polar orthorhombic HfO2 (space group #29), complex formed by Si on the Hf site and Mg on the Hf site (Si_{Hf}–Mg_{Hf}), charge -3, spin 1/2, about C1 symmetry, nucleus: O with 1 Si at 1.67 Å, 1 Mg at 2.11 Å and 1 Hf at 2.14 Å, 1.67 Å from the atom with the most spin; r2SCAN on HSE06 geometries (remark: the electron may be partly the host's own; in a test radical the isotropic part was over 25% off the all-electron value); isotropic ¹⁷O hyperfine coupling a -44.5 MHz; axial ¹⁷O hyperfine coupling b (A∥ = a + 2b) -9.86 MHz
ordered Hf0.5Zr0.5O2 (space group #7), complex formed by Sc on the Hf site and La on the Hf site (Sc_{Hf}–La_{Hf}), polar orthorhombic phase, Hf and Zr in alternate (001) planes, charge -1, spin 1/2, about C1 symmetry, nucleus: O with 1 O at 2.08 Å, 1 Zr at 2.09 Å, 1 Sc at 2.10 Å and 1 La at 2.31 Å, with the most spin; HSE (remark: this charge is never the stable one); isotropic ¹⁷O hyperfine coupling a -64.7 MHz; axial ¹⁷O hyperfine coupling b (A∥ = a + 2b) -86.7 MHz; quadrupole coupling eQVzz/h of ¹⁷O -9.14 MHz; field-gradient asymmetry η 0.32; net spin on the atom (in its Voronoi cell) 0.533 electrons; net s spin on the atom (in its PAW sphere) 0.011 electrons